A neutral O vacancy (VO) (site 1 of 3) in PdTe2O5 (space group C2/c) (32 atoms/cell) was studied in HSE12, where its calculated widest band gap in the vicinity of the Fermi level equals 2.777 eV and its calculated E_LUMO − E_HOMO equals 2.777 eV.
Within r²SCAN+D3(BJ), a neutral S vacancy (VS) (next to 3 Hf) in Pt2HfS2Se4 (space group P3m1) (36-site supercell, all Δμ = 0 relative to the elemental phases) is found to have a formation energy E_f of 4.8 eV.
Within PBEsol, a neutral Cd vacancy (VCd) (site 1 of 3) in ZnCd5S3Se3 (space group R3) (24-site supercell, all Δμ = 0 relative to the elemental phases) (remark: doubtful) is found to have a formation energy E_f of 3.2 eV.
Within PET-MAD-S 1.6 (machine-learned potential), Cu3Au-type Ir3Ti is found to have a formation enthalpy of -0.8 eV atom⁻¹.
Within r²SCAN+D3(BJ), Li on the Mg site (LiMg) (next to 1 Ca and 11 Mg) in Mg8Ca (space group I4/mmm) (site fraction 1/24) is found to have an electronic DOS in a window of about ±0.4 eV centered on the Fermi energy of 0.443 states/eV per atom.
Within PBEsol, Cd on the Zn site (CdZn) in Al7Zn2 (space group P-31m) (site fraction 1/6) is found to have a substitution energy E_sub of 0.4 eV.
Within r²SCAN, a neutral In vacancy (VIn) (site 1 of 5) in GaIn5As4Sb2 (space group Pmm2) (24-site supercell, all Δμ = 0 relative to the elemental phases) is found to have a formation energy E_f of 3.9 eV.
Within PBEsol+DMFT, a neutral native O interstitial (O_i) in Bi2FeBa3O9 (space group P-3m1) (30 atoms/cell) is found to have a largest long-lived d-shell local moment in the paramagnetic state of 4.417 Bohr magnetons and a largest unscreened (instantaneous) d-shell local moment of 4.487 Bohr magnetons.
Co2IrTa2 (space group P4/mbm) was studied in PET-OMat-S (machine-learned potential), where its formation enthalpy equals -0.4 eV atom⁻¹.
The (010) surface of La2AgF8 (space group C2/m) (16.9 Å film) was studied in r²SCAN, where its specific surface energy equals 0.5 J m⁻².
Within PBEsol, Ti3Pt3Ge2Si (space group Imm2) is found to have a formation enthalpy of -0.9 eV atom⁻¹.
Within vdW-DF2, ordered Mg0.5Zn0.5CN2 (space group P2/m) is found to have a volume per atom of 11 Å^3/atom.
A neutral native Ge interstitial (Ge_i) in Rh2CaGe2 (space group I4/mmm) (25-site supercell, all Δμ = 0 relative to the elemental phases) was studied in AM05 (remark: doubtful: it includes the strain energy of another functional's geometry), where its formation energy E_f equals 3.2 eV.
Within PBEsol, a neutral W vacancy (VW) in ordered W0.8Mo0.2 (space group I4/m) (25 atoms/cell) is found to have an electronic DOS in a window of about ±0.4 eV centered on the Fermi energy of 0.530 states/eV per atom.
Hg substituting for Al (next to 9 Al and 3 Mo) in MoAl5 (space group R-3c) (1 in 40) was studied in LDA, where its electronic DOS in a window of about ±0.4 eV centered on the Fermi energy equals 0.237 states/eV per atom.
Pt3Ta2S2Se8 (space group C2/m) was studied in r²SCAN+D3(BJ), where its mean nearest-neighbour (NN) distance of tantalum for a coordination number of 6 equals 2.607 Å.
Within OFR2, CuBaAs (space group I41md) (remark: doubtful: the gap is so narrow that the bands may be crossed or inverted) is found to have a calculated direct gap E_g,dir of 0.165 eV.
Nb6MoRu (space group Pm-3) was studied in r²SCAN, where its length of lattice vector a equals 5.175 Å.
Within HSE06, the (100) Sn2Ti2Sc2O surface (space group I4/mmm) (d_slab = 10.3 Å) (remark: doubtful: it includes the strain energy of another functional's geometry) is found to have a specific surface energy of 1.4 J m⁻².
the (110) Heusler SnPd2Ti surface (space group Fm-3m) (d_slab = 6.8 Å) was studied in r²SCAN, where its work function φ equals 4.4 eV.
P on the Ge site (PGe) in Sr3GeN3 (space group R-3) (site fraction 1/6) was studied in SevenNet-l3i5 (machine-learned potential), where its substitution energy E_sub equals -1.5 eV.
Within r²SCAN+SOC, the (100) Pt2ZrSi2 surface (space group P4/nmm) (d_slab = 3.9 Å) (remark: doubtful: it includes the strain energy of another functional's geometry) is found to have a specific surface energy of 1.6 J m⁻².
An atomically thin sheet of Re2Mo3S7Te3 (space group Cm) (2L) was studied in SOGGA, where its electronic DOS in a window of about ±0.2 eV centered on the Fermi energy equals 0.179 states/eV per atom.
A neutral H interstitial in NpAsS (space group P4/nmm) (24-atom cell) was studied in PBEsol, where its largest displacement of a host atom equals 0.132 Å.